{"compound": "LiMnNbO4", "space_group": "P4322", "system": "N substituting for O (site 1 of 2), 1 in 16", "method": "PBE", "remark": "doubtful", "highest spin moment of any atom [Bohr magnetons]": 4.380}
{"compound": "SnSiC2", "space_group": "I-42d", "method": "PBE", "polycrystalline transverse sound velocity [km s⁻¹]": 4.835, "Debye characteristic temperature from elastic data [K]": 673.7}
{"compound": "PbTiBa2O6", "space_group": "P4mm", "system": "neutral vacant barium site, 30 atoms/cell", "method": "r2SCAN", "remark": "doubtful", "M_tot per cell [Bohr magnetons]": 0.000}
{"compound": "CsNC", "space_group": "Amm2", "system": "neutral vacant nitrogen site, 36 atoms/cell", "method": "PBEsol", "mean outward relaxation of the nearest neighbours around the defect [Å]": -0.787, "maximum change in position of a host atom [Å]": 0.787}
{"compound": "Zn7MgO8", "space_group": "P3m1", "method": "HSE06", "computed largest Eg near the Fermi energy [eV]": 2.703, "computed energy separation between the highest filled and lowest empty states [eV]": 2.703}
{"compound": "TaCu2LaBa2O8", "space_group": "P4/mmm", "system": "neutral vacant barium site, 28 atoms/cell", "method": "PBE", "mean outward relaxation of the nearest neighbours around the defect [Å]": 0.048, "maximum change in position of a host atom [Å]": 0.220}
{"compound": "Nb2CN (11-20) surface", "space_group": "R-3m", "system": "9.4 Å slab", "method": "PBEsol", "D(E) averaged from about 0.2 eV below to about 0.2 eV above EF [states/eV per atom]": 0.485}
{"compound": "GaRhTh", "space_group": "P-62m", "method": "LDA", "D(E) averaged from about 0.4 eV below to about 0.4 eV above EF [states/eV per atom]": 0.655}
{"compound": "tetragonal perovskite TiBaO3", "system": "neutral vacant barium site, 30 atoms/cell", "method": "vdW-DF", "remark": "doubtful: the moment doesn't fit the electron count, so bands are partly filled on this k-mesh", "M_tot per cell [Bohr magnetons]": 1.478, "highest spin moment of any atom [Bohr magnetons]": 0.144}
{"compound": "Hf2CN", "space_group": "R-3m", "system": "substitutional titanium impurity at the hafnium site, doped with 25% titanium", "method": "rSCAN", "D(E) averaged from about 0.4 eV below to about 0.4 eV above EF [states/eV per atom]": 0.244}
{"compound": "ScBiSTe2", "space_group": "R3m", "method": "revPBE", "hole conductivity effective mass (directional harmonic mean) [m₀]": 0.134}
{"compound": "Co2NiS4", "space_group": "I41/amd", "method": "LDA", "D(E) averaged from about 0.4 eV below to about 0.4 eV above EF [states/eV per atom]": 0.528}